Simulation summary

crystal & symmetry & case & theory & remark & result \\
\hline
SrNi2Ge & P6_3/mmc & - & r²SCAN & - & cell volume per atom 19.0 A^3/atom \\
ZrNiSi & Pnma & - & LDA & doubtful: it includes the strain energy of another functional's geometry & formation energy from the elements -0.98 eV per atom \\
MoAlN2 & P3m1 & - & HSE & doubtful: it includes the strain energy of another functional's geometry & formation energy from the elements -0.56 eV per atom \\
Al4P2AsSb & R3m & - & GGA-PBEsol & - & cell volume per atom 23.1 A^3/atom \\
BaLa3Pd & Pm-3m & - & LDA & - & Poisson's ratio ν_H in the Hill approximation 0.428; longitudinal acoustic velocity (polycrystalline average) 2.751 km s⁻¹; transverse wave speed c_T in a polycrystalline solid 0.974 km s⁻¹; θ_D^el 98.52 K \\
NbCo4Al & F-43m & -1.5% [001] uniaxial strain & MACE-MPA-0 (machine-learned potential) & - & E_strain 1.407 meV atom⁻¹; σ (uniaxial, tension positive) -2.487 GPa \\
Ra2LaSbO6 & R-3 & +1.5% uniaxial strain along [11-20] & r²SCAN & - & computed smallest direct gap 4.541 eV \\
LaAg2Au2 & Immm & - & r²SCAN & doubtful: the cell and its end members may not have kept one structure & energy of mixing ΔE_mix (reference states: LaAu4 and LaAg4, both in space group I4/mmm) -47.24 meV atom⁻¹ \\
Ti3Ag5 & Amm2 & - & optB88-vdW & - & formation energy from the elements 0.10 eV per atom \\
CMo2 & P-3m1 & +0.75% (10-10) biaxial strain & PET-OMAD-S (machine-learned potential) & - & E_strain 1.879 meV atom⁻¹; mean in-plane stress (negative in compression) 3.358 GPa \\
Fr2CuAgTiS4 & C222 & - & PET-MAD-S 1.6+D3(BJ) (machine-learned potential) & - & K_0 30 GPa \\
TiNb2Ru3 & P4/mmm & - & PET-OMAD-S (machine-learned potential) & - & K_0 230 GPa \\
BeZn3Te4 & I-42m & +2% (001) biaxial strain & GGA-PBEsol & - & cell volume per atom 26.8 A^3/atom \\
RbCaH2F & P4/mmm & - & GGA-PBEsol & - & min. optical phonon freq. at Γ (imag. as negative) 65.24 cm-1 \\
Al2Rh & C2/m & - & r²SCAN & - & electron-phonon coupling parameter 0.774; electron mean free path (EMFP) at 300 K 4.957 nm \\
In2GaAs2P & Cm & - & PET-OMAD-S (machine-learned potential) & without LO-TO splitting & highest-frequency Γ mode without LO–TO splitting 337 cm-1 \\
Cu2Ga3 & P-3m1 & +1.5% [0001] uniaxial strain & LDA (VWN) & - & density of states within about 0.2 eV of the Fermi energy 0.370 states/eV per atom \\
Cu2CdGeSSe3 & Cm & pressurized to 2 GPa & HSE & - & computed band gap 1.16 eV \\
Ga5As4P & Imm2 & - & MS-B86bl & - & cell volume per atom 22.7 A^3/atom \\
InGa2Sb3 & I-4m2 & - & PET-OMAD-S (machine-learned potential) & - & elastic stiffness constant C44 29.89 GPa; Poisson's ratio ν_H in the Hill approximation 0.283; empirically predicted hardness H_V 3.459 GPa; longitudinal acoustic velocity (polycrystalline average) 3.668 km s⁻¹; transverse wave speed c_T in a polycrystalline solid 2.018 km s⁻¹; θ_D^el 214.4 K \\
YGa2Ge2 & P-3m1 & - & HSE & - & density of states within about 0.2 eV of the Fermi energy 0.229 states/eV per atom \\
La2BiO2 & I4/mmm & +0.8% biaxial strain in the (001) plane & GGA-PBEsol & - & density of states within about 0.2 eV of the Fermi energy 0.161 states/eV per atom; E_strain 1.253 meV atom⁻¹; mean in-plane stress (negative in compression) 1.064 GPa \\
IrAuSn4 & P4/mmm & - & PET-OMat-S (machine-learned potential) & - & G_Hill 15.86 GPa; Hill Young's modulus E_H 44.56 GPa; elastic stiffness constant C11 98.89 GPa; elastic stiffness constant C12 76.18 GPa; elastic stiffness constant C13 63.03 GPa; elastic stiffness constant C33 99.35 GPa \\
Mo2CuNi & Pmm2 & - & HSE & - & cell volume per atom 13.1 A^3/atom \\
LaAuSn & P63mc & +2% biaxial strain in the (0001) plane & HSE & - & E_strain 9.397 meV atom⁻¹; mean in-plane stress (negative in compression) 2.868 GPa \\
Rb3K2AgO2Te & P-4m2 & - & HSE & doubtful & hole effective mass (harmonic mean over directions) 1.923 m_e \\
PbCdSnSe3 & P3m1 & - & HSE & - & computed band gap 0.61 eV \\
CaBi2ZrO6 & R3 & - & GGA-PBEsol & - & effective mass of electrons 1.05 m_e \\
CaAl2Te2Se2 & Pnc2 & lattice fixed to that of SrAl2Te2Se2 & HSE & - & computed band gap 2.82 eV \\
SrLa2SnO6 & R-3 & -4.5% uniaxial strain along [11-20] & HSE & - & computed band gap 5.41 eV \\
Ir2RhP3I5Cl & Cm & - & HISS & doubtful: it includes the strain energy of another functional's geometry & energy of mixing ΔE_mix (reference states: Rh3P3I5Cl and Ir3P3I5Cl, both in space group P31m) -2.148 meV atom⁻¹ \\
Hf2SbS & R3m & - & MACE-MPA-0 (machine-learned potential) & - & formation energy from the elements -0.86 eV per atom \\